Computed values

r2SCAN+U predicts that SrNiO₃ (R-3m) has a magnetization M of 0.00 μB/atom.